formula  case  method  remark  shift of the metal/oxide barrier for electrons (positive toward higher effective work function) [eV]
oxygen vacancy in TiN(001)/monoclinic HfO₂(010)/TiN(001) capacitor stack with 7.5 nm⁻² of additional oxygen  distance to the outermost electrode plane 4.5 Å, interface 2, in HfO₂ (monoclinic), coordination 4 Hf, sheet density 9.4×10¹³ cm⁻²  hybrid DFT (HSE06)  one site in one model; includes a wider rearrangement of the stack; only its sign was checked against measurements  -0.58
interstitial C in a stack of amorphous HfO2 and amorphous SiO2 between TiN(001) electrodes with 1.7 more O per nm²  in the electrode's outer plane at interface 1 (with the amorphous HfO2), 8.6×10¹³ per cm²  hybrid DFT (HSE06)  one site in one model; includes a wider rearrangement of the stack; only its sign was checked against measurements  -0.02